Simulation summary

According to PBEsol on r2SCAN geometries, Sn(Mo) in orthorhombic Mo2C (dimolybdenum carbide) [Pbcn] (remark: not checked against measurements) has a defect formation energy of dissolved Sn, chemical potentials fixed by bulk Sn and bulk Mo of 3.10 eV.

According to rev-vdW-DF2//r2SCAN+rVV10, the etch step (*C)3Si• + C2F6(g) → (*C)3SiF + CF3(CF2)(g) (the dangling bond taking F from C2F6) on H/4H-SiC(0001) at a coverage of one H on every surface Si site (simulation cell of 0.98 nm²) (remark: r2SCAN+rVV10 missed its lab check on barriers; on the hexagonally stacked one of this polytype's two terraces; semilocal DFT tends to lower or remove radicals' barriers) has an activation barrier relative to the adsorbed reactants of 0.72 eV, a transition-state energy minus the sum of the isolated reactant energies of 0.53 eV, a reverse activation energy relative to the adsorbed products of 1.93 eV and an overall reaction barrier, taken as the greatest climb from any state to a later one on the energy profile including desorption of 0.72 eV.

According to r2SCAN on rescaled PBEsol geometries, a suspended (111)-oriented film, 1 nm in thickness, of cubic Ni (nickel) [Fm-3m] (conduction along [1-21] at 300 K, 5 atomic planes thick) (remark: not checked against measurements) has a G_ball/W of 18.3 G₀/nm, a conductance per unit cross-section in the ballistic limit of 1.41 ×10¹⁵ S/m², a ratio of ballistic conductance per cross-sectional area to that of the bulk of 0.843, a conductivity ratio σ/σ_bulk assuming equal, constant relaxation times of 0.954 and a percentage of ballistic conductance carried by majority-spin electrons of 38 %.

According to HSE06-D3(BJ)//r2SCAN+rVV10 with a ωB97M-V cluster correction, the reaction GeCl4(g) → GeCl3* + Cl* (dissociative adsorption; GeCl3 goes to the Sn atom and Cl to the Ge atom) at neighbouring atoms of two dimers in one row (bare Ge and bare Sn) on otherwise hydrogen-terminated Ge(001) 2x1 surface (A = 2.56 nm² per surface cell) (remark: not checked against measurements) has a ΔE_ads before reaction (negative if bound) of -0.63 eV and an overall reaction energy, from the separated reactants to the product of -2.60 eV.

At the rev-vdW-DF2 level, Co(CO)3(NO)* → Co(CO)3* + NO* on CH3-precovered (4.4 nm⁻²) Al/Co-terminated CoAl(110) (in-plane cell area 0.91 nm²) (remark: this method missed its lab check on clean surfaces' barriers; the layer rearranges into a higher form than its reference, and a lower one may exist; the barrier may be too high, as the path starts above the reactants' lowest state; the saddle has no imaginary mode on a rigid slab) shows an energy barrier for the surface reaction from the adsorbed initial state of 0.69 eV.

At the r2SCAN-D4/SMD//B3LYP-D4 level, hydrolytic Si–N scission mediated by aqueous H2SO4 in a Si(NHSiH3)2F-NHSiH3 cluster representing silicon nitride (1 M pre-complexed etchant, +3 explicit H2O, associative route) (remark: this method missed its lab check) shows an INT6 adduct free energy at 25 °C referenced to infinitely separated reactants of -1.9 kJ mol⁻¹.

At the r2SCAN-D4/SMD//B3LYP-D4 with 12 explicit outer waters level, the aqueous-phase complexation reaction Hf(OH)4(H2O)2 + C6H9N3O2 ⇌ Hf(C6H8N3O2)(OH)3(H2O) + 2 H2O (ligand, in any protonation state: L-histidinate) (remark: not checked against measurements, and ωB97M-V/SMD's mean absolute error on binding constants is 2.5 log units) shows a logarithmic equilibrium constant log K at 25 °C of 1.9.

According to HISS + transition-state theory with a kT/h prefactor, a Si dangling bond (backed by three N) near the interface of Si3N4 on the polar faces of Al0.25Ga0.75N (1.0 Å into the amorphous Si3N4 from interface 2, the N face, (000-1), of Al0.25Ga0.75N against Si3N4, total charge 0, reaction: Si-H + H2O → Si-OH + H2) (remark: one path at one site in one model; not checked against measurements) has a base-10 logarithm of the zero-point-corrected forward rate in s⁻¹ at 125 °C of -9.8, a base-10 logarithm of the zero-point-corrected forward rate in s⁻¹ at 400 °C of -0.3, a log10(k_rev/s⁻¹) with zero-point energy correction at 125 °C of -7.2 and a log10(k_rev/s⁻¹) with zero-point energy correction at 400 °C of 1.3.

According to PBEsol on HSE06 geometries, Ni(Mg) in MgO (magnesium oxide) (charge +1, spin 1/2, about D4h symmetry, nucleus: Ni with 6 O at 1.94 to 2.13 Å, part of the defect and with the most spin) has a spin density integrated over the atom's Voronoi cell of 0.734 electrons.

At the r2SCAN+rVV10 level, a Cl atom (in Cl3Ta; bonded to Ta, and to 3 Ta of the surface; one of 2 alike) of reacted TaCl5 (split into Cl3Ta (on Ta) and 2 × Cl (on Ta)) on bare Ta(110) (coverage 0.81 per nm²) (remark: other products may be lower) shows a d(Cl–Ta) of 2.52 angstrom, a shortest Cl–Ta bond length to the surface of 2.60 angstrom, a d_max(Cl–Ta_surf) of 2.82 angstrom and a vertical offset Δz from the highest non-H atom of the pre-adsorption surface of 2.1 angstrom.

According to r2SCAN+rVV10//rev-vdW-DF2, SiH3SiH2 adsorbed on Si-terminated IrSi(011) (axes b < a < c) precovered with 2.5 CH2CHCH2 per nm² (in-plane cell area 1.57 nm²) (remark: the same calculation in rev-vdW-DF2 missed its lab check on clean surfaces; an adsorbate has partly split) has a change in E_ads with respect to the pristine surface (positive = less strongly bound) of 0.59 eV.

According to r2SCAN molecular dynamics, one impact of a neutral 25 eV Ar atom on reconstructed amorphous Al2O3 with F (θ = 0°, impact point 0.1 Å from the topmost atom, F, trajectory 0.07 Å from F sitting 1.3 Å above the top and 0.98 Å from top-level Al, T = 0 K, at the instant of maximum force on the projectile) (remark: one trajectory, not a mean; a learned potential made the glass) has a force acting on the projectile of 30.4 eV/Å, a projectile–F nearest-neighbor distance of 1.54 angstrom, a depth of the projectile relative to the highest host atom (positive below, negative above) of -2.58 angstrom and a projectile kinetic energy of 9.58 eV.